r2SCAN+rVV10 run on monoclinic Ba3 Ge3 I2 (No. 12) finished: signed spin polarisation of the current (majority +, minority −) = 0.0 %, rms Fermi velocity = 4.04 10⁵ m/s, ωp,min over all directions = 0.36 eV, resistivity scaling figure of merit ρ0 × λ = 65.7 10⁻¹⁶ Ω m², best-axis ρλ product = 35.1 10⁻¹⁶ Ω m², ρ0λ along the worst transport axis = 812.7 10⁻¹⁶ Ω m²
r2SCAN run on D022 tantalum trialuminide finished: signed spin polarisation of the current (majority +, minority −) = 0.0 %
r2SCAN run on Heusler Ru2NbGa (Fm-3m) finished: signed spin polarisation of the current (majority +, minority −) = 0.0 %, ωp,min over all directions = 1.22 eV, largest principal plasma frequency = 1.22 eV, resistivity scaling figure of merit ρ0 × λ = 147.3 10⁻¹⁶ Ω m², best-axis ρλ product = 147.3 10⁻¹⁶ Ω m², ρ0λ along the worst transport axis = 147.3 10⁻¹⁶ Ω m²
r2SCAN+rVV10 run on AgMo6S8 Chevrel phase finished: signed spin polarisation of the current (majority +, minority −) = 0.0 %, rms Fermi velocity = 2.11 10⁵ m/s, ωp,min over all directions = 1.61 eV, resistivity scaling figure of merit ρ0 × λ = 36.5 10⁻¹⁶ Ω m², best-axis ρλ product = 30.5 10⁻¹⁶ Ω m², ρ0λ along the worst transport axis = 40.5 10⁻¹⁶ Ω m²
r2SCAN+rVV10 run on LuCoRh2B2 (Cmmm) finished: signed spin polarisation of the current (majority +, minority −) = 0.0 %, rms Fermi velocity = 4.58 10⁵ m/s, ωp,min over all directions = 2.69 eV, resistivity scaling figure of merit ρ0 × λ = 13.8 10⁻¹⁶ Ω m², best-axis ρλ product = 7.0 10⁻¹⁶ Ω m², ρ0λ along the worst transport axis = 29.5 10⁻¹⁶ Ω m²
r2SCAN run on trigonal P1 Pb1 Si1 (No. 164) finished: signed spin polarisation of the current (majority +, minority −) = 0.0 %, ωp,min over all directions = 0.66 eV, largest principal plasma frequency = 5.04 eV, resistivity scaling figure of merit ρ0 × λ = 26.4 10⁻¹⁶ Ω m², best-axis ρλ product = 18.0 10⁻¹⁶ Ω m², ρ0λ along the worst transport axis = 437.9 10⁻¹⁶ Ω m²
r2SCAN+rVV10 run on La3Si2I2 (Immm) finished: signed spin polarisation of the current (majority +, minority −) = 0.0 %, rms Fermi velocity = 5.08 10⁵ m/s, ωp,min over all directions = 0.33 eV, resistivity scaling figure of merit ρ0 × λ = 54.0 10⁻¹⁶ Ω m², best-axis ρλ product = 24.4 10⁻¹⁶ Ω m², largest intraband plasma frequency = 3.24 eV
r2SCAN+rVV10 run on Sr2PtGaGe2 (P-6m2) finished: signed spin polarisation of the current (majority +, minority −) = 0.0 %, rms Fermi velocity = 6.07 10⁵ m/s, ωp,min over all directions = 0.83 eV, resistivity scaling figure of merit ρ0 × λ = 28.6 10⁻¹⁶ Ω m², best-axis ρλ product = 20.3 10⁻¹⁶ Ω m², ρ0λ along the worst transport axis = 152.0 10⁻¹⁶ Ω m²
r2SCAN run on tetragonal sodium tungsten oxide NaW4O8 (No. 87) finished: signed spin polarisation of the current (majority +, minority −) = 0.0 %, ωp,min over all directions = 0.56 eV, largest principal plasma frequency = 2.87 eV, resistivity scaling figure of merit ρ0 × λ = 46.9 10⁻¹⁶ Ω m², best-axis ρλ product = 17.6 10⁻¹⁶ Ω m², ρ0λ along the worst transport axis = 277.6 10⁻¹⁶ Ω m²
r2SCAN+rVV10 run on monoclinic B2 C3 Th3 (No. 10) finished: signed spin polarisation of the current (majority +, minority −) = 0.0 %, rms Fermi velocity = 5.12 10⁵ m/s, ωp,min over all directions = 2.14 eV, resistivity scaling figure of merit ρ0 × λ = 21.3 10⁻¹⁶ Ω m², best-axis ρλ product = 15.4 10⁻¹⁶ Ω m², ρ0λ along the worst transport axis = 51.6 10⁻¹⁶ Ω m²
r2SCAN+rVV10 run on hexagonal lithium zinc silicide LiZnSi (No. 187) finished: signed spin polarisation of the current (majority +, minority −) = 0.0 %, rms Fermi velocity = 8.35 10⁵ m/s, ωp,min over all directions = 2.78 eV, resistivity scaling figure of merit ρ0 × λ = 24.5 10⁻¹⁶ Ω m², best-axis ρλ product = 19.7 10⁻¹⁶ Ω m², ρ0λ along the worst transport axis = 47.6 10⁻¹⁶ Ω m²
r2SCAN+rVV10 run on hexagonal Ba-Ga-Al compound Ba3Ga2Al3 (No. 194) finished: signed spin polarisation of the current (majority +, minority −) = 0.0 %, rms Fermi velocity = 3.90 10⁵ m/s, ωp,min over all directions = 2.39 eV, resistivity scaling figure of merit ρ0 × λ = 30.9 10⁻¹⁶ Ω m², best-axis ρλ product = 29.9 10⁻¹⁶ Ω m², ρ0λ along the worst transport axis = 31.5 10⁻¹⁶ Ω m²
r2SCAN run on monoclinic Hf6 Sb1 Te1 (No. 5) finished: signed spin polarisation of the current (majority +, minority −) = 0.0 %, ωp,min over all directions = 1.68 eV, largest principal plasma frequency = 1.86 eV, resistivity scaling figure of merit ρ0 × λ = 37.1 10⁻¹⁶ Ω m², best-axis ρλ product = 32.2 10⁻¹⁶ Ω m², ρ0λ along the worst transport axis = 41.5 10⁻¹⁶ Ω m²
PBEsol run on orthorhombic tantalum nickel phosphide Ta2Ni3P3 (No. 38) finished: signed spin polarisation of the current (majority +, minority −) = 0.0 %
r2SCAN+rVV10 run on hexagonal cesium molybdenum phosphide Cs2Mo3P3 (No. 187) finished: signed spin polarisation of the current (majority +, minority −) = 0.0 %, rms Fermi velocity = 1.98 10⁵ m/s, ωp,min over all directions = 0.57 eV, resistivity scaling figure of merit ρ0 × λ = 54.0 10⁻¹⁶ Ω m², best-axis ρλ product = 22.8 10⁻¹⁶ Ω m², ρ0λ along the worst transport axis = 170.5 10⁻¹⁶ Ω m²
r2SCAN+rVV10 run on LaCI (C2/m) finished: signed spin polarisation of the current (majority +, minority −) = 0.0 %, rms Fermi velocity = 4.60 10⁵ m/s, ωp,min over all directions = 0.32 eV, resistivity scaling figure of merit ρ0 × λ = 43.5 10⁻¹⁶ Ω m², best-axis ρλ product = 22.8 10⁻¹⁶ Ω m², largest principal plasma frequency = 3.55 eV
r2SCAN run on hexagonal Cs-Rh-Bi compound CsRh3Bi5 (No. 191) finished: signed spin polarisation of the current (majority +, minority −) = 12 %, ωp,min over all directions = 1.07 eV, largest principal plasma frequency = 1.79 eV, resistivity scaling figure of merit ρ0 × λ = 53.3 10⁻¹⁶ Ω m², best-axis ρλ product = 41.9 10⁻¹⁶ Ω m², ρ0λ along the worst transport axis = 116.8 10⁻¹⁶ Ω m²
r2SCAN run on monoclinic Cs-Tl compound Cs3Tl5 (No. 15) finished: signed spin polarisation of the current (majority +, minority −) = 0.0 %, plasma frequency anisotropy ωp,max/ωp,mid = 3.0
r2SCAN run on orthorhombic lutetium monosilicide (No. 63) finished: signed spin polarisation of the current (majority +, minority −) = 0.0 %
r2SCAN run on cubic Rh-Cd-Sn compound Rh4Cd3Sn (No. 229) finished: signed spin polarisation of the current (majority +, minority −) = 0.0 %
r2SCAN run on orthorhombic zirconium tritelluride (No. 63) finished: signed spin polarisation of the current (majority +, minority −) = 0.0 %, ωp,min over all directions = 0.61 eV, largest principal plasma frequency = 5.67 eV, resistivity scaling figure of merit ρ0 × λ = 20.9 10⁻¹⁶ Ω m², best-axis ρλ product = 14.0 10⁻¹⁶ Ω m², ρ0λ along the worst transport axis = 636.2 10⁻¹⁶ Ω m²
r2SCAN+rVV10 run on Zr7P6Te2 (P-3m1) finished: signed spin polarisation of the current (majority +, minority −) = 0.0 %, rms Fermi velocity = 4.71 10⁵ m/s, ωp,min over all directions = 1.32 eV, resistivity scaling figure of merit ρ0 × λ = 21.5 10⁻¹⁶ Ω m², best-axis ρλ product = 15.3 10⁻¹⁶ Ω m², ρ0λ along the worst transport axis = 114.4 10⁻¹⁶ Ω m²
r2SCAN run on tetragonal calcium nickel silicide CaNi2Si2 (No. 139) finished: signed spin polarisation of the current (majority +, minority −) = 0.0 %, ωp,min over all directions = 5.42 eV, largest principal plasma frequency = 5.48 eV, resistivity scaling figure of merit ρ0 × λ = 9.6 10⁻¹⁶ Ω m², best-axis ρλ product = 8.9 10⁻¹⁶ Ω m², ρ0λ along the worst transport axis = 11.4 10⁻¹⁶ Ω m²
r2SCAN run on La2C2I (P-1) finished: signed spin polarisation of the current (majority +, minority −) = 0.0 %, ωp,min over all directions = 0.31 eV, largest principal plasma frequency = 4.43 eV, resistivity scaling figure of merit ρ0 × λ = 25.5 10⁻¹⁶ Ω m², best-axis ρλ product = 14.2 10⁻¹⁶ Ω m², rms Fermi velocity = 4.82 10⁵ m/s
PBE run on L10 TaIr finished: signed spin polarisation of the current (majority +, minority −) = 0.0 %
r2SCAN run on Cs3Rh6Bi2As4 (I4/mmm) finished: signed spin polarisation of the current (majority +, minority −) = 0.0 %, ωp,min over all directions = 0.70 eV, largest principal plasma frequency = 3.68 eV, resistivity scaling figure of merit ρ0 × λ = 28.8 10⁻¹⁶ Ω m², best-axis ρλ product = 19.6 10⁻¹⁶ Ω m², ρ0λ along the worst transport axis = 456.5 10⁻¹⁶ Ω m²